Calculated properties

Calculations on RbPtO6I [P312] with DFT-PBEsol yield a lowest optical phonon frequency at Γ (imaginary shown as negative) of 67.15 cm^-1.
With DFT-PBEsol, we obtain for Ni2AgCu5 [Pmm2] a lowest optical phonon frequency at Γ (imaginary shown as negative) of 64.69 cm^-1.
With DFT-PBEsol, we obtain for CaPtAl [Pbcm] a lowest optical phonon frequency at Γ (imaginary shown as negative) of 57.95 cm^-1.
Calculations on MgZn2Al2 [I4/mmm] with PET-MAD-S 1.6 (machine-learned potential) yield a lowest optical phonon frequency at Γ (imaginary shown as negative) of 110.0 cm^-1.
Calculations on TiPt5 [Cmmm] with DFT-PBEsol yield a lowest optical phonon frequency at Γ (imaginary shown as negative) of 97.12 cm^-1.
Calculations on CuGe3As4 [Pmn21] with DFT-PBEsol yield a lowest optical phonon frequency at Γ (imaginary shown as negative) of 45.61 cm^-1.
With DFT-PBEsol, we obtain for CsVS2 [C2/c] a lowest optical phonon frequency at Γ (imaginary shown as negative) of 46.11 cm^-1.
Calculations on MgZr3Ti2 [P4/mmm] with EAM (force field) yield a lowest optical phonon frequency at Γ (imaginary shown as negative) of 70.28 cm^-1.
With DFT-r2SCAN, we obtain for Ca2Pt2GaSn3 [Cm] a lowest optical phonon frequency at Γ (imaginary shown as negative) of 56.60 cm^-1.
With MACE-MPA-0 (machine-learned potential), we obtain for V3Mo4 [I4/mmm] a lowest optical phonon frequency at Γ (imaginary shown as negative) of 82.30 cm^-1.
With PET-OMat-S (machine-learned potential), we obtain for Sr2Cu2Zn [Immm] a lowest optical phonon frequency at Γ (imaginary shown as negative) of 63.19 cm^-1.
Calculations on YZr5N6 [C2/m] with PET-OMat-S (machine-learned potential) yield a lowest optical phonon frequency at Γ (imaginary shown as negative) of 136.4 cm^-1.
With rVV10, we obtain for Ta2Te3 [P21/m] a lowest optical phonon frequency at Γ (imaginary shown as negative) of 44.93 cm^-1.
With DFT-PBEsol, we obtain for Hf2NbC3 [P-3m1] a lowest optical phonon frequency at Γ (imaginary shown as negative) of 121.7 cm^-1.
With MACE-MPA-0 (machine-learned potential), we obtain for Hf5Zn3 [P4/mmm] a lowest optical phonon frequency at Γ (imaginary shown as negative) of 52.89 cm^-1.
Calculations on La3Pd2Au3 [Cmcm] with DFT-PBEsol yield a lowest optical phonon frequency at Γ (imaginary shown as negative) of 28.31 cm^-1.
With DFT-PBEsol, we obtain for Fe4Ni [R-3m] (remark: doubtful) a lowest optical phonon frequency at Γ (imaginary shown as negative) of 104.4 cm^-1.
Calculations on NiTaO4 [I41md] with PET-OMat-S (machine-learned potential) yield a lowest optical phonon frequency at Γ (imaginary shown as negative) of 90.49 cm^-1.
With MACE-MPA-0+D3(BJ) (machine-learned potential), we obtain for ScBiO4 [P2/c] a lowest optical phonon frequency at Γ (imaginary shown as negative) of 100.0 cm^-1.
With DFT-PBEsol, we obtain for Ti2CoGa3 [P63/mmc] a lowest optical phonon frequency at Γ (imaginary shown as negative) of 77.71 cm^-1.
Calculations on InAl2NP2 [Imm2] with DFT-PBEsol yield a lowest optical phonon frequency at Γ (imaginary shown as negative) of 121.9 cm^-1.
Calculations on Al3PAs2 [Cmc21] with SevenNet-0 (machine-learned potential) yield a lowest optical phonon frequency at Γ (imaginary shown as negative) of 90.53 cm^-1.
Calculations on PdCrO4 [Cmmm] with PET-OMat-S (machine-learned potential) yield a lowest optical phonon frequency at Γ (imaginary shown as negative) of 51.49 cm^-1.
Calculations on CsRbPdSe2 [Imm2] with PET-OMAD-S (machine-learned potential) yield a lowest optical phonon frequency at Γ (imaginary shown as negative) of 49.92 cm^-1.